| formula | symmetry | system | functional | result |
|---|---|---|---|---|
| tetragonal Mg2CdZnO4 | P4/mmm | [110] axis strained uniaxially by +2% | DFT (LDA) | volume 10.4 Å³ per atom |
| SnSSe | P2/m | +1% uniaxial strain along [001] | PBE+D3(BJ) | lattice parameter a 5.903 angstrom; b 3.750 angstrom; lattice parameter c 6.556 angstrom; ρ_calc 5.257 g cm⁻³; mean distance to the closest neighbouring atom 2.643 angstrom; minimum first-shell distance around Se 2.707 angstrom |
| rhombohedral Ba4GeSeTe4 | R3m | - | optB88-vdW | calculated minimum direct energy gap 0.810 eV |
| trigonal AgAl | P-3m1 | - | DFT-PBEsol | out-of-plane (c-axis) ρλ product 13.28 10⁻¹⁶ Ω m² |